DFT results

When a (10-1) slab of monoclinic LaNb3O9 (P21/m) (outermost layer 2 O, subsurface La and O, from the bulk band edges) is calculated with r2SCAN, the valence band maximum below the vacuum level is 6.00 eV. When N on the O site paired with Al on the Si site in tetragonal ZrSiO4 (I41/amd) is calculated with r2SCAN (remark: the host may rearrange around N_O(+4)), the E_bind ((Al_Si-N_O) (q = +3) formed from Al_Si (q = -1) + N_O (q = +4), positive means attraction) is 3.97 eV. When Zr on Ga's site next to interstitial O in beta-Ga2O3 (C2/m) is calculated with HSE06 (remark: shallow levels aren't counted), the upper limit of the stable charge-state range is 2 e and the minimum stable defect charge q is -1 e. When a (001) slab of orthorhombic FePt2 (Cmcm) (outermost layer FePt2, subsurface FePt2) is calculated with r2SCAN, the vertical relaxation of surface iron (negative towards the centre of the slab) is -0.10 angstrom and the vertical relaxation of surface platinum (negative towards the centre of the slab) is -0.04 angstrom. We ran r2SCAN+rVV10 with HSE06 band edges on Zn on Te's site in MgZn2Te3 (Cc) (site 4a at 0.37 0.24 0.63) and found that its trap level Et − Ev (2+/+) is 0.84 eV, its trap depth Ec − Et (2+/+) is 1.75 eV, its trap level Et − Ev (+/0) is 0.95 eV, its trap depth Ec − Et (+/0) is 1.63 eV, its trap level Et − Ev (0/-) is 1.62 eV and its trap depth Ec − Et (0/-) is 0.96 eV. When the (10-10) surface of UOF4 (R3m) (ending in O over half a plane of F and U, from the bulk band edges) is calculated with r2SCAN, the valence band maximum below the vacuum level is 9.41 eV. When a (301) slab of tetragonal Co4Pt5 (I4/mmm) (outermost layer Co4Pt5, subsurface Co4Pt5) is calculated with r2SCAN, the electron work function is 5.17 eV. We ran r2SCAN with HSE06 band edges on N on O's site in Y(SeO3)F (P21/m) (site 2e at 0.08 0.25 0.48) and found that its zero-phonon line (ZPL) for electron capture at q = 0 is 3.13 eV, its Franck-Condon shift dFC for capture of an electron by a center of charge 0 is 0.92 eV, its mean energy of the phonons coupled to electron capture by a center of charge 0 is 63 meV, its Huang–Rhys factor S (lower bound, electron capture, q = 0) is 14.7, its classical electron capture barrier for charge state 0 is 1.31 eV and its peak emission energy Eem for electron capture at charge 0 (if radiative) is 2.20 eV. When the random-alloy phase of Mg0.5Ni1.5GeO4 (Fd-3m) is calculated with HSE06, the theoretical VBM–CBM gap is 4.07 eV. We ran r2SCAN on a (001) slab of tetragonal LaCuAl3 (I4mm) (outermost layer La, subsurface Al and, on the other side, outermost layer Cu, subsurface 2 Al) and found that its mean surface energy γ is 1.46 J m⁻² and its half the trace of the mean surface stress tensor (tensile positive) is 0.4 N/m. We ran HSE06 on F on the Te site in monoclinic Ag2HgSnTe2S2 (C2) and found that its trap level Et − Ev (+/0) is 0.65 eV and its trap depth Ec − Et (+/0) is 0.00 eV. We ran r2SCAN+rVV10 with HSE06 band edges on Cl on the F site in orthorhombic PtOF2 (Pca21) (site 4a at 0.16 0.73 0.17, in equilibrium with the phases into which the crystal would decompose) and found that its midgap formation energy is 0.91 eV.